DFT results

Crystal & Theory & Remark & Result \\
\hline
Ag (100)/CaO$_2$ (001) & r2SCAN+rVV10 with HSE06 band edges & this method failed a lab check: a barrier's change between two metals on one substrate & n-type Schottky barrier height 2.76 eV; p-type Schottky barrier height 2.35 eV \\
TaN (10$\bar{1}$0) (P$\bar{6}$2m)/As$_2$Te$_3$ (100) stack & r2SCAN+rVV10 & this method failed a lab check: work of separation & work of separation 1.74 J m⁻² \\
BaO (100)/ZnTe (110) stack, lattice match 2 & r2SCAN+rVV10 & - & work of separation 0.370 J m⁻²; shortest interfacial contact distance 1.84 Å; dipole-induced potential shift at the interface -1.25 eV \\
NbB$_2$ (10$\bar{1}$1)/Ti (10$\bar{1}$0) stack & r2SCAN+rVV10 & - & work of separation 4.54 J m⁻²; shortest interfacial contact distance 2.24 Å; contact potential difference 0.465 eV \\